{"compound": "W₅Si₃", "space_group": "C2/c, #15", "system": "Bi(W) center (15-fold site), 1 out of 20", "method": "MS-B86bl", "remark": "doubtful: it includes the strain energy of another functional's geometry", "substitutional energy [eV]": 4.43}
{"compound": "CrNa₂KO₄", "space_group": "I4̄2m, #121", "system": "(100) slab, 8.6 Å thick film", "method": "r²SCAN+rVV10", "electron affinity [eV]": 3.80}
{"compound": "AlGa₂Fe₅", "space_group": "I4/mmm, #139", "system": "Sn(Ga) center, Sn doping level: 25%", "method": "HSE06", "density of states N(E) averaged over approximately E_F ± 0.4 eV [states/eV per atom]": 0.272, "spin polarization ratio near the Fermi energy [%]": -19.87, "net magnetic moment of the simulation cell (spin only) [μB]": 25.82, "maximum spin magnetic moment on a single atom [μB]": 2.909}
{"compound": "SrAgBi", "space_group": "P4/nmm", "system": "(001) surface, 15.0 Å film", "method": "r²SCAN", "⟨d_NN⟩ [Å]": 3.135, "film thickness (nucleus to nucleus) [Å]": 12.03, "shortest nearest-neighbor distance [Å]": 3.035}
{"compound": "A15 IrV₃", "system": "Pt(V) center, 1 out of 24", "method": "r²SCAN", "substitutional energy [eV]": 0.30}
{"compound": "Nb₂HfSi₂", "space_group": "P4/mbm, #127", "system": "(100) slab, 3.4 Å thick film", "method": "vdW-DF-C09", "WF [eV]": 3.94}
{"compound": "Ag₈Ba₃", "space_group": "Immm, #71", "system": "Pd(Ag) center (site 3 of 4), Pd doping level: 12.5%", "method": "HISS", "density of states N(E) averaged over approximately E_F ± 0.4 eV [states/eV per atom]": 0.316}
{"compound": "NbTa₂Sc₃C₆", "system": "(010) film, t_film ≈ 14 Å, surface ∥ parent {11-20}_hex", "method": "BEEF-vdW", "WF [eV]": 4.07}
{"compound": "Ag₂Pd₇", "system": "(10-11) film, around 11 Å thick, {311} surface in the parent cubic setting", "method": "r²SCAN", "WF [eV]": 4.78}
{"compound": "LaVN2", "space_group": "P3121", "system": "(10-10) surface, 11.2 Å film", "method": "PBEsol", "⟨d_NN⟩ [Å]": 1.985, "film thickness (nucleus to nucleus) [Å]": 10.54, "shortest nearest-neighbor distance [Å]": 1.719}
{"compound": "WZrMn₂O₈", "space_group": "Cmmm, #65", "system": "(010) slab, 10.5 Å thick film", "method": "HISS", "remark": "not the ground state", "calculated E_gap [eV]": 3.13}
{"compound": "chalcopyrite InAgS₂", "system": "Au(In) center, 1 out of 8", "method": "r²SCAN", "remark": "doubtful", "⟨d_NN⟩ (dopant site, 4-fold coordination) [Å]": 2.445}
{"compound": "Cs2AlF5", "space_group": "P4/mmm", "system": "Si substituting for Al, 1 in 4", "method": "r²SCAN", "remark": "doubtful", "substitutional energy [eV]": 4.46}
{"compound": "Sc2GeS", "space_group": "R-3m", "system": "(10-10) surface, 5.4 Å film", "method": "PBEsol", "WF [eV]": 3.93}
{"compound": "SnRh₂YMgSi", "space_group": "C2/m, #12", "method": "PBEsol", "density of states N(E) averaged over approximately E_F ± 0.4 eV [states/eV per atom]": 0.466, "mixing energy relative to MgYRh₂Sn₂ and MgYRh₂Si₂ in the P3̄m1 structure [meV per atom]": -19.29}
{"compound": "Y₂Mg₄Ca₃", "system": "(0001) film, ~10 Å thick, indexed on the ordered crystal's axes", "method": "PBEsol", "density of states N(E) averaged over approximately E_F ± 0.2 eV [states/eV per atom]": 1.026}
{"compound": "Ru₅Si₃", "space_group": "Pbam, #55", "method": "PBEsol", "density of states N(E) averaged over approximately E_F ± 0.4 eV [states/eV per atom]": 0.785}
{"compound": "RhTiSi", "space_group": "Pnma, #62", "system": "(100) slab, 9.3 Å thick film", "method": "r²SCAN", "⟨d_NN⟩ [Å]": 2.430, "film thickness (nucleus to nucleus) [Å]": 8.250, "shortest nearest-neighbor distance [Å]": 2.285}
{"compound": "MnCoLaSr₂O₇", "space_group": "I4mm, #107", "system": "F(O) center (next to 1 Co and 1 Mn), 1 out of 28", "method": "PBEsol", "density of states N(E) averaged over approximately E_F ± 0.4 eV [states/eV per atom]": 0.312, "spin polarization ratio near the Fermi energy [%]": -34.55, "maximum spin magnetic moment on a single atom [μB]": 2.669}
{"compound": "In2STe2", "space_group": "Imm2", "system": "(100) surface, 8.7 Å film", "method": "HSE06", "surface formation energy [J/m2]": 0.28}
{"compound": "Co₂MnGe", "space_group": "I4/mmm, #139", "method": "r²SCAN", "aggregate shear-wave velocity V_S [km s⁻¹]": 3.482, "θ_D from elastic constants [K]": 512.2}
{"compound": "β-MoMgO₄", "space_group": "C2/m, #12", "system": "Pt(Mg) center (site 1 of 2), 1 out of 8", "method": "rev-vdW-DF2", "net magnetic moment of the simulation cell (spin only) [μB]": 1.999, "maximum spin magnetic moment on a single atom [μB]": 1.244}
{"compound": "stannite SnZnCu₂Se₄", "system": "Ag(Cu) center, 1 out of 8", "method": "HSE06", "calculated largest E_g near the Fermi energy [eV]": 0.596, "calculated gap between the highest occupied and lowest unoccupied levels [eV]": 0.596, "expt.": "undoped SnZnCu2Se4 (kesterite, I-4): band gap 1.05 eV (direct, at zone centre, diffuse reflectance and transmission)"}
{"compound": "W₂B", "space_group": "I4/mcm, #140", "method": "r²SCAN", "density of states N(E) averaged over approximately E_F ± 0.4 eV [states/eV per atom]": 0.506}